HSE06 predicts that vanadium (V, which isn't a vacancy) on La's site in hexagonal La2O3 (P-3m1) (with the pure elements as reservoirs) (remark: a hybrid suits this metal reservoir poorly; not checked against measurements) has an E$_{form}$ at the VBM (q = -2) of 11.78 eV and an E$_{form}$ at the VBM (q = -3) of 16.82 eV. r²SCAN with HSE06 band edges predicts that Zn on Al's site in YAl3N4 (Cm) (an ordered alloy, on the 2a site with 4 N neighbours at a mean 1.96 Å, in the growth that favours it most, with chemical potentials relative to the elements of 0 eV for Zn and -2.23 eV for Al) (remark: the host itself is unstable; the chemical potentials are unsure; not checked against measurements) has an E$_{form}$ at the VBM (q = +3) of 0.50 eV, an E$_{form}$ at the VBM (q = +2) of 1.08 eV, an E$_{form}$ at the VBM (q = 0) of 1.50 eV, an E$_{form}$ at the VBM (q = -1) of 2.47 eV and a formation energy (E$_{F}$ = E$_{g}$/2) of 0.62 eV. r²SCAN with HSE06 band edges + a polaron self-interaction correction predicts that Ta on the Pb site in macedonite (PTO) (under the most favourable growth conditions for the dopant, Δμ_Ta = -4.48 eV and Δμ_Pb = 0 eV relative to the elemental phases) (remark: not checked against measurements) has an E$_{form}$ at the VBM (q = +2) of -0.60 eV. HSE06 predicts that the W interstitial in monoclinic zirconium dioxide (Δμ$_{i}$ = 0 for all elements, relative to the elemental phases) (remark: a lower state may be missing; a hybrid suits this metal reservoir poorly; not checked against measurements) has an E$_{form}$ at the VBM (q = +1) of 2.44 eV and an E$_{form}$ at the VBM (q = 0) of 6.72 eV. r²SCAN with HSE06 band edges predicts that H on the O site in trigonal LN (under the most favourable growth conditions for the dopant, Δμ_H = -0.71 eV and Δμ_O = -3.56 eV relative to the elemental phases) (remark: not checked against measurements) has an E$_{form}$ at the VBM (q = +3) of -8.41 eV, an E$_{form}$ at the VBM (q = +1) of -2.33 eV and a formation energy (E$_{F}$ = E$_{g}$/2) of -0.86 eV. HSE06 predicts that P on O's site in α-Ga2O3 (R-3c) (with the pure elements as reservoirs) (remark: not checked against measurements) has an E$_{form}$ at the VBM (q = -1) of 10.61 eV. r²SCAN with HSE06 band edges gives Ce on the Zn site in rhombohedral ZnInGaO$_{4}$ (indium gallium zinc oxide) (R3m) (under the most favourable growth conditions for the dopant, Δμ_Ce = -5.03 eV and Δμ_Zn = -0.21 eV relative to the elemental phases) (remark: not checked against measurements) an E$_{form}$ at the VBM (q = +2) of -3.64 eV. r²SCAN with HSE06 band edges predicts that W on the Nb site in zeta-niobium(V) oxide (under the most favourable growth conditions for the dopant, Δμ_W = -0.05 eV and Δμ_Nb = -2.13 eV relative to the elemental phases) (remark: not checked against measurements) has an E$_{form}$ at the VBM (q = +1) of -3.07 eV and a formation energy (E$_{F}$ = E$_{g}$/2) of -1.04 eV. r²SCAN+rVV10 with HSE06 band edges predicts that the Cr interstitial in cubic In$_{4}$AsP$_{3}$ (P$\bar{4}$3m) (ordered alloy, at the chemical-potential limit that minimizes the defect formation energy, μ_Cr = -0.4 eV referenced to the element) (remark: a lower state may be missing; the defect may not keep this charge in a larger cell; an unsure finite-size correction; not checked against measurements) has an E$_{form}$ at the VBM (q = +3) of 1.11 eV. r²SCAN with HSE06 band edges predicts that the Ta interstitial in AlN (aluminum nitride) (growth conditions chosen to minimise the dopant's formation energy, Ta chemical potential -0.18 eV referenced to the element) (remark: a lower state may be missing; an unsure finite-size correction; not checked against measurements) has an E$_{form}$ at the VBM (q = +5) of -1.76 eV, an E$_{form}$ at the VBM (q = +3) of 1.50 eV and a formation energy (E$_{F}$ = E$_{g}$/2) of 9.90 eV. r²SCAN with HSE06 band edges gives the Pd interstitial in ferroelectric orthorhombic hafnia (growth conditions chosen to minimise the dopant's formation energy, Pd chemical potential 0 eV referenced to the element) (remark: a lower state may be missing; not checked against measurements) an E$_{form}$ at the VBM (q = -3) of 20.31 eV, an E$_{form}$ at the VBM (q = -4) of 25.81 eV and a formation energy (E$_{F}$ = E$_{g}$/2) of 5.56 eV. r²SCAN with HSE06 band edges + a hydrogenic model with r²SCAN's band mass predicts that H on N's site in Ta3N5 (Cmcm) (on the 8f site with 3 Ta neighbours at a mean 2.01 Å, with chemical potentials relative to the elements of -0.71 eV for H and -1.02 eV for N) (remark: not checked against measurements) has an E$_{form}$ at the VBM (q = +1) of 0.22 eV and an E$_{form}$ at the VBM (q = 0) of 2.49 eV. r²SCAN with HSE06 band edges predicts that Cl on O's site in Si2ON2 (Cmc21) (in the growth that favours it most, with chemical potentials relative to the elements of -1.86 eV for Cl and -4.66 eV for O) (remark: not converged with the cell's size; not checked against measurements) has an E$_{form}$ at the VBM (q = +1) of -1.22 eV, an E$_{form}$ at the VBM (q = 0) of 3.72 eV, an E$_{form}$ at the VBM (q = -1) of 6.90 eV and a formation energy (E$_{F}$ = E$_{g}$/2) of 2.09 eV. HSE06 predicts that Si on Ga's site in zinc-blende GaP (F-43m) (with the pure elements as reservoirs) (remark: not converged with the cell's size; not checked against measurements) has an E$_{form}$ at the VBM (q = 0) of 1.91 eV. r²SCAN with HSE06 band edges gives K on Mg's site in MgO (Fm-3m) (in the growth that favours it most, with chemical potentials relative to the elements of -1.26 eV for K and -4.85 eV for Mg) (remark: not checked against measurements) an E$_{form}$ at the VBM (q = -1) of 5.38 eV and a formation energy (E$_{F}$ = E$_{g}$/2) of 2.11 eV. r²SCAN with HSE06 band edges predicts that interstitial Si in α-Al2O3 (R-3c) (in the growth that favours it most, with chemical potentials relative to the elements of 0 eV for Si) (remark: a lower state may be missing; an unsure finite-size correction; not checked against measurements) has an E$_{form}$ at the VBM (q = +4) of -9.80 eV, an E$_{form}$ at the VBM (q = +3) of -5.80 eV, an E$_{form}$ at the VBM (q = -4) of 41.29 eV and a formation energy (E$_{F}$ = E$_{g}$/2) of 6.37 eV. r²SCAN+rVV10 with HSE06 band edges predicts that Hf on the Al site in AlSb (aluminum antimonide) (μ_Hf = 0 eV and μ_Al = 0 eV, referenced to the elements) (remark: not checked against measurements) has an E$_{form}$ at the VBM (q = +1) of 0.57 eV, an E$_{form}$ at the VBM (q = -1) of 3.25 eV, an E$_{form}$ at the VBM (q = -2) of 5.14 eV, an E$_{form}$ at the VBM (q = -3) of 7.50 eV and a formation energy (E$_{F}$ = E$_{g}$/2) of 1.45 eV. r²SCAN with HSE06 band edges predicts that C on Hf's site in HfZrO4 (P21) (an ordered alloy, in the growth that favours it most, with chemical potentials relative to the elements of -1.89 eV for C and -9.21 eV for Hf) (remark: not checked against measurements) has an E$_{form}$ at the VBM (q = +4) of -0.76 eV, an E$_{form}$ at the VBM (q = +3) of -0.27 eV, an E$_{form}$ at the VBM (q = +2) of 0.40 eV, an E$_{form}$ at the VBM (q = 0) of 2.03 eV, an E$_{form}$ at the VBM (q = -1) of 6.65 eV and an E$_{form}$ at the VBM (q = -2) of 10.24 eV. r²SCAN with HSE06 band edges predicts that Er on the C site in 4H-silicon carbide (site 2a, CN = 4 (Si), d$_{avg}$ = 1.89 Å, Δμ(Er) = 0 eV, Δμ(C) = 0 eV vs. the elements) (remark: not converged with the cell's size; an unsure finite-size correction; the guest's 4f shell is frozen; not checked against measurements) has an E$_{form}$ at the VBM (q = +4) of 4.07 eV and an E$_{form}$ at the VBM (q = +3) of 4.72 eV. r²SCAN with HSE06 band edges gives Fe on the Si site in β-silicon nitride (P6$_{3}$/m) (under the most favourable growth conditions for the dopant, Δμ_Fe = 0 eV and Δμ_Si = -1.6 eV relative to the elemental phases) (remark: not checked against measurements) an E$_{form}$ at the VBM (q = +1) of 2.86 eV, an E$_{form}$ at the VBM (q = 0) of 3.36 eV, an E$_{form}$ at the VBM (q = -1) of 4.59 eV, an E$_{form}$ at the VBM (q = -2) of 8.64 eV and a formation energy (E$_{F}$ = E$_{g}$/2) of 1.71 eV. r²SCAN+rVV10 with HSE06 band edges gives the P interstitial in hexagonal boron nitride (growth conditions chosen to minimise the dopant's formation energy, P chemical potential 0 eV referenced to the element) (remark: a lower state may be missing; an unsure finite-size correction; not checked against measurements) an E$_{form}$ at the VBM (q = +3) of 2.71 eV, an E$_{form}$ at the VBM (q = +2) of 3.01 eV and an E$_{form}$ at the VBM (q = -3) of 19.50 eV. r²SCAN+rVV10 with HSE06 band edges gives Be on the Ge site in rhombohedral germanium monotelluride (under the most favourable growth conditions for the dopant, Δμ_Be = -0.84 eV and Δμ_Ge = 0 eV relative to the elemental phases) (remark: not checked against measurements) an E$_{form}$ at the VBM (q = 0) of 0.84 eV, an E$_{form}$ at the VBM (q = -2) of 2.64 eV and a formation energy (E$_{F}$ = E$_{g}$/2) of 0.84 eV. r²SCAN+rVV10 with HSE06 band edges predicts that the As interstitial in InSb (indium(III) antimonide) (growth conditions chosen to minimise the dopant's formation energy, As chemical potential -0.32 eV referenced to the element) (remark: an unsure finite-size correction; a lower state may be missing; not checked against measurements) has an E$_{form}$ at the VBM (q = +1) of 2.08 eV, an E$_{form}$ at the VBM (q = -1) of 3.34 eV and a formation energy (E$_{F}$ = E$_{g}$/2) of 2.26 eV. r²SCAN+rVV10 with HSE06 band edges + a hydrogenic model with r²SCAN's band mass gives Li on the Zn site in ZnTe (zinc telluride) (under the most favourable growth conditions for the dopant, Δμ_Li = -1.77 eV and Δμ_Zn = -1.07 eV relative to the elemental phases) (remark: not checked against measurements) an E$_{form}$ at the VBM (q = 0) of 0.93 eV. r²SCAN+rVV10 with HSE06 band edges predicts that Ta on the Cd site in wurtzite cadmium sulphide (under the most favourable growth conditions for the dopant, Δμ_Ta = -0.75 eV and Δμ_Cd = 0 eV relative to the elemental phases) (remark: not checked against measurements) has an E$_{form}$ at the VBM (q = +2) of -0.82 eV, an E$_{form}$ at the VBM (q = +1) of 0.64 eV and a formation energy (E$_{F}$ = E$_{g}$/2) of 1.40 eV. r²SCAN with HSE06 band edges gives Sn on the Al site in rhombohedral LAO (R$\bar{3}$c) (under the most favourable growth conditions for the dopant, Δμ_Sn = 0 eV and Δμ_Al = -4.17 eV relative to the elemental phases) (remark: not checked against measurements) an E$_{form}$ at the VBM (q = +1) of -1.85 eV and a formation energy (E$_{F}$ = E$_{g}$/2) of 0.81 eV. r²SCAN with HSE06 band edges gives Ge on the Te site in α-tellurium dioxide (under the most favourable growth conditions for the dopant, Δμ_Ge = -2.4 eV and Δμ_Te = 0 eV relative to the elemental phases) (remark: not checked against measurements) an E$_{form}$ at the VBM (q = 0) of 1.75 eV, an E$_{form}$ at the VBM (q = -1) of 4.50 eV, an E$_{form}$ at the VBM (q = -2) of 6.95 eV and a formation energy (E$_{F}$ = E$_{g}$/2) of 1.75 eV. r²SCAN+rVV10 with HSE06 band edges gives Zn on the Al site in cubic In$_{3}$AlAs$_{4}$ (P$\bar{4}$3m) (ordered alloy, at the chemical-potential limit that minimizes the defect formation energy, μ_Zn = -0.2 eV and μ_Al = -1.01 eV referenced to the elements) (remark: not checked against measurements) an E$_{form}$ at the VBM (q = -1) of 0.68 eV and a formation energy (E$_{F}$ = E$_{g}$/2) of 0.16 eV. r²SCAN with HSE06 band edges predicts that interstitial Ag in rutile SnO2 (P42/mnm) (in the growth that favours it most, with chemical potentials relative to the elements of 0 eV for Ag) (remark: a lower state may be missing; not checked against measurements) has an E$_{form}$ at the VBM (q = +2) of 0.37 eV, an E$_{form}$ at the VBM (q = +1) of 1.80 eV and a formation energy (E$_{F}$ = E$_{g}$/2) of 3.22 eV. r²SCAN+rVV10 with HSE06 band edges predicts that interstitial Cu in zinc-blende GaSb (F-43m) (in the growth that favours it most, with chemical potentials relative to the elements of -0.02 eV for Cu) (remark: an unsure finite-size correction; a lower state may be missing; not checked against measurements) has an E$_{form}$ at the VBM (q = +1) of 1.06 eV and a formation energy (E$_{F}$ = E$_{g}$/2) of 1.50 eV. r²SCAN+rVV10 with HSE06 band edges gives Y on W's site in 2H-WS2 (P63/mmc) (in the growth that favours it most, with chemical potentials relative to the elements of -5.95 eV for Y and -2.58 eV for W) (remark: not checked against measurements) an E$_{form}$ at the VBM (q = 0) of 3.99 eV, an E$_{form}$ at the VBM (q = -1) of 4.13 eV, an E$_{form}$ at the VBM (q = -2) of 5.11 eV, an E$_{form}$ at the VBM (q = -3) of 6.65 eV and a formation energy (E$_{F}$ = E$_{g}$/2) of 3.34 eV. r²SCAN with HSE06 band edges predicts that the P interstitial in ferroelectric lithium tantalate (R3c) (growth conditions chosen to minimise the dopant's formation energy, P chemical potential -0.16 eV referenced to the element) (remark: a lower state may be missing; not checked against measurements) has an E$_{form}$ at the VBM (q = -3) of 18.61 eV.